Computed values

Task: estimate the r2SCAN+rVV10 result for monoclinic K3Na3CuBr8 (space group No. 12).
Answer: NN Cu–Br separation 2.44 angstrom, NN Na–Br separation 2.93 angstrom and NN K–Br separation 3.18 angstrom

Q: What does r²SCAN give for Hf6AgAs2 (space group P-62m)?
A: The imaginary part of the dielectric constant due to interband transitions at 0.5 eV is 36, the imaginary part of the dielectric constant due to interband transitions at 0.75 eV is 22, the imaginary part of the dielectric constant due to interband transitions at 1 eV is 21, the imaginary part of the dielectric constant due to interband transitions at 1.25 eV is 27, the imaginary part of the dielectric constant due to interband transitions at 1.5 eV is 29 and the imaginary part of the dielectric constant due to interband transitions at 2 eV is 21.

Q: What does r²SCAN give for AgMgZnF6 (space group C2/c)?
A: The magnetic moment per atom is 0.00 μ_B/atom.

Q: What does r²SCAN give for KTlAgF6 (space group C2)?
A: The m* of holes at 19° from the a-axis is 5.4 m₀ and the hole mass 19° off the ab-plane normal is 43 m₀.